{"formula": "non-crystalline In-Ga oxide of metal composition In:Ga = 1:5", "case": "O atom (neighbours Ga at 1.86 Å (which has 4 O), Ga at 1.91 Å (4 O), Ga at 1.94 Å (4 O); 2.72 Å from the defect) at an O vacancy with one H 3.0 Å away (charge -1; as H on metal; the missing O was bonded to 3 Ga; the metals nearest to the vacant site are Ga at 1.4 Å, Ga at 1.7 Å, Ga at 2.2 Å, Ga at 3.5 Å and Ga at 3.5 Å)", "xc": "HSE06 ΔSCF on r²SCAN geometries", "remark": "not checked against measurements; a learned potential made the glass; metals trap two of the electrons, and in HSE06 such forms are almost never as stable as charge +1; includes a lasting rearrangement of the glass; without the cell's charged background, about 0.2 eV higher per unit of positive charge", "core-level O 1s binding-energy shift (relative to its element's mean in the defect-free film) [eV]": 0.99}
{"formula": "non-crystalline Ga-Zn oxide of metal composition Ga:Zn = 2:1", "case": "O atom (neighbours Ga at 1.84 Å (which has 4 O), Ga at 1.90 Å (4 O), Ga at 1.93 Å (4 O); 2.56 Å from the defect) at an O vacancy holding one H (charge +1; as H on metal; the missing O was bonded to 2 Ga and 1 Zn; nearest metals Ga at 1.9 Å, Zn at 2.0 Å, Ga at 2.5 Å, Ga at 2.5 Å and Zn at 3.5 Å)", "xc": "LAK ΔSCF on r²SCAN geometries", "remark": "not checked against measurements; a learned potential made the glass; includes a lasting rearrangement of the glass; without the cell's charged background, about 0.2 eV higher per unit of positive charge", "core-level O 1s binding-energy shift (relative to its element's mean in the defect-free film) [eV]": 1.01}
{"formula": "monoclinic HfO2", "sg": "P21/c", "case": "Y on Hf's site next to Zr on Hf's site, charge -1, atom: O with 1 Zr at 1.99 Å, 1 Hf at 2.08 Å and 1 Y at 2.17 Å, 2.0 Å from the defect", "xc": "PBEsol ΔSCF on r²SCAN geometries", "remark": "such values missed their lab check", "core-level O 1s binding-energy shift (relative to the same site in the perfect crystal) [eV]": -0.53, "core-level O 1s binding-energy shift (relative to the mean over O's sites in the perfect crystal) [eV]": -0.77}
{"formula": "amorphous HfO₂ on an amorphous Al₂O₃ substrate", "case": "O atom (bonded to 3 Al at 1.73 to 1.94 Å; 3.7 Å from the defect's centre; 3.7 Å into the amorphous Al2O3 from the interface) at interstitial H (charge -1; 4.7 Å into the amorphous Al2O3 from the interface) in a stack", "xc": "PBEsol ΔSCF on HSE06 geometries", "remark": "atoms' shifts narrowly missed their lab check; one small model of the interface; not converged with the cell's size", "core-level O 1s binding-energy shift (relative to the same atom without the defect) [eV]": -0.43, "initial-state part of the O 1s shift (relative to the same atom without the defect) [eV]": -0.39}
{"formula": "amorphous ZrO₂ on an amorphous SiO₂ substrate", "case": "O atom (bonded to 3 Zr at 1.96 to 2.18 Å; 3.3 Å from the defect's centre; 1.6 Å into the amorphous ZrO2 from the interface) at an O vacancy (charge +2; 2.8 Å into the amorphous ZrO2 from the interface) in a stack", "xc": "PBEsol ΔSCF on HSE06 geometries", "remark": "atoms' shifts narrowly missed their lab check; one small model of the interface; includes a wider rearrangement of the stack; atoms move off their sites", "core-level O 1s binding-energy shift (relative to the same atom without the defect) [eV]": 0.94, "initial-state part of the O 1s shift (relative to the same atom without the defect) [eV]": 0.88, "final-state (screening) part of the O 1s shift (relative to the same atom without the defect) [eV]": 0.06}
{"formula": "amorphous SiO₂ on an amorphous InGaZnO₄ substrate (structural model 2)", "case": "O atom (bonded to 1 Ga at 1.85 Å, 1 Zn at 2.01 Å and 1 In at 2.13 Å; 3.1 Å from the defect's centre; 4.5 Å into the amorphous InGaZnO4 from the interface) at an O vacancy with added F (charge +1; 1.9 Å into the amorphous InGaZnO4 from the interface) in a stack", "xc": "HSE06 ΔSCF", "remark": "atoms' shifts narrowly missed their lab check; one small model of the interface", "core-level O 1s binding-energy shift (relative to the same atom without the defect) [eV]": 0.56}
{"formula": "amorphous In-Ga-Zn oxide (In:Ga:Zn = 3:2:1)", "case": "O atom (neighbours Ga at 1.90 Å (which has 5 O), Zn at 1.97 Å (4 O), In at 2.19 Å (6 O), In at 2.23 Å (6 O)), defect-free, quenched sample 8", "xc": "r²SCAN ΔSCF", "remark": "not checked against measurements; a learned potential made the glass", "core-level O 1s binding-energy shift (relative to its element's mean in the defect-free film) [eV]": 0.36}
{"formula": "α-cristobalite SiO₂(101) surface with 4.9 single silanol groups per nm²", "case": "O atom (in C10H24N3O3W; bonded to O and C) of the adsorbed product of the step O-W(NtBu)2(NMe2)* + O3 → O-W(NtBu)2(NMeCH2-OOOH)* (earlier: W(NtBu)2(NMe2)2 binds at O-H and loses NMe2 as HNMe2), coverage = 0.61/nm2", "xc": "PBEsol ΔSCF on r²SCAN+rVV10 geometries", "remark": "not checked against measurements; the product may have lower forms; less sure, as electrons probably drifted into a level that the hole pulls down", "core-level O 1s binding-energy shift (relative to O bonded to O in gaseous O3) [eV]": -2.38}